{"formula": "Ru substituting for one Ir atom 0.7 Å beneath the stepped Ir(211) surface", "xc": "rev-vdW-DF2", "perpendicular height of ruthenium measured from the outermost atoms of the clean surface [Å]": -0.74, "Ru displacement from the ideal lattice site [Å]": 0.04, "shortest d(Ru–Ir) [Å]": 2.63, "Bader charge on Ru [e]": 0.31, "max. host atom displacement [Å]": 0.01}
{"formula": "ruthenium incorporated at one Si lattice site 3.1 Å beneath the Si-terminated (111) surface of TiSi2 (C54)", "case": "a < b < c setting", "xc": "rev-vdW-DF2", "remark": "the clean surface is partly reconstructed", "perpendicular height of ruthenium measured from the outermost atoms of the clean surface [Å]": -3.00, "Ru displacement from the ideal lattice site [Å]": 0.23, "shortest d(Ru–Si) [Å]": 2.52, "shortest d(Ru–Ti) [Å]": 2.60, "Bader charge on Ru [e]": -0.89, "max. host atom displacement [Å]": 0.25}
{"formula": "Ru in place of one Si atom 1.9 Å below the Si-terminated TaSi2(10-12) surface", "xc": "rev-vdW-DF2", "perpendicular height of ruthenium measured from the outermost atoms of the clean surface [Å]": -1.84, "Ru displacement from the ideal lattice site [Å]": 0.08, "shortest d(Ru–Si) [Å]": 2.53, "shortest d(Ru–Ta) [Å]": 2.57, "Bader charge on Ru [e]": -0.81, "max. host atom displacement [Å]": 0.15}
{"formula": "Ru_Al in the surface plane of γ-TiAl(110) (Al termination)", "case": "indices given with respect to the four-atom unit cell", "xc": "rev-vdW-DF2", "perpendicular height of ruthenium measured from the outermost atoms of the clean surface [Å]": -0.25, "Ru displacement from the ideal lattice site [Å]": 0.25, "shortest d(Ru–Al) [Å]": 2.51, "shortest d(Ru–Ti) [Å]": 2.58, "Bader charge on Ru [e]": -1.71, "max. host atom displacement [Å]": 0.11}
{"formula": "Ru in place of one Si atom in the top plane of the Si-terminated hexagonal MoSi2(10-11) surface", "xc": "rev-vdW-DF2", "remark": "metastable, as a structure with a displaced host atom lies lower", "perpendicular height of ruthenium measured from the outermost atoms of the clean surface [Å]": 0.02, "Ru displacement from the ideal lattice site [Å]": 0.29, "shortest d(Ru–Si) [Å]": 2.31, "shortest d(Ru–Mo) [Å]": 2.58, "Bader charge on Ru [e]": -0.47, "max. host atom displacement [Å]": 0.22}
{"formula": "substitutional Ru on one Sc site 4.8 Å below the Sc-terminated ScSi(010) surface", "case": "axes c < a < b", "xc": "rev-vdW-DF2", "remark": "run without spin, though it may be magnetic", "perpendicular height of ruthenium measured from the outermost atoms of the clean surface [Å]": -4.90, "Ru displacement from the ideal lattice site [Å]": 0.08, "shortest d(Ru–Si) [Å]": 2.56, "Bader charge on Ru [e]": -0.49, "max. host atom displacement [Å]": 0.26}
{"formula": "substitutional Ru on one Al site 5.8 Å below the Al-terminated RuAl(100) surface", "xc": "rev-vdW-DF2", "remark": "magnetic, but relaxed without spin", "perpendicular height of ruthenium measured from the outermost atoms of the clean surface [Å]": -5.79, "Ru displacement from the ideal lattice site [Å]": 0.01, "d(Ru–nearest Ru) [Å]": 2.59, "shortest d(Ru–Al) [Å]": 2.98, "Bader charge on Ru [e]": -0.04, "max. host atom displacement [Å]": 0.05}
{"formula": "Ru substituting for one Co atom 4.0 Å beneath the (0001) surface of ferromagnetic Co", "xc": "rev-vdW-DF2", "perpendicular height of ruthenium measured from the outermost atoms of the clean surface [Å]": -3.94, "Ru displacement from the ideal lattice site [Å]": 0.02, "shortest d(Ru–Co) [Å]": 2.48, "Bader charge on Ru [e]": -0.21, "change in the slab's magnetic moment [μB]": -1.5, "max. host atom displacement [Å]": 0.07}
{"formula": "Ru in place of one N atom 4.8 Å below the N-terminated ε-TaN(10-11) surface", "case": "off-site relaxation of Ru", "xc": "rev-vdW-DF2", "perpendicular height of ruthenium measured from the outermost atoms of the clean surface [Å]": -4.32, "Ru displacement from the ideal lattice site [Å]": 0.84, "shortest d(Ru–N) [Å]": 2.23, "shortest d(Ru–Ta) [Å]": 2.24, "Bader charge on Ru [e]": -1.04, "max. host atom displacement [Å]": 0.51}
{"formula": "Ni-terminated δ-Ni2Si(100) with Ru substituted for one Si atom 0.6 Å below the surface", "case": "shortest axis b, longest axis c", "xc": "rev-vdW-DF2", "perpendicular height of ruthenium measured from the outermost atoms of the clean surface [Å]": -1.22, "Ru displacement from the ideal lattice site [Å]": 0.62, "shortest d(Ru–Ni) [Å]": 2.38, "shortest d(Ru–Si) [Å]": 2.58, "Bader charge on Ru [e]": -0.14, "max. host atom displacement [Å]": 0.36}
{"formula": "ruthenium replacing one host atom in the outermost plane of the tungsten (110) surface", "xc": "rev-vdW-DF2", "perpendicular height of ruthenium measured from the outermost atoms of the clean surface [Å]": -0.09, "Ru displacement from the ideal lattice site [Å]": 0.09, "shortest d(Ru–W) [Å]": 2.63, "Bader charge on Ru [e]": -0.66, "max. host atom displacement [Å]": 0.02}
{"formula": "Si-terminated Mo3Si(110) with one Si atom in the surface plane replaced by Ru", "xc": "rev-vdW-DF2", "perpendicular height of ruthenium measured from the outermost atoms of the clean surface [Å]": 0.14, "Ru displacement from the ideal lattice site [Å]": 0.17, "shortest d(Ru–Mo) [Å]": 2.59, "Bader charge on Ru [e]": -0.59, "max. host atom displacement [Å]": 0.09}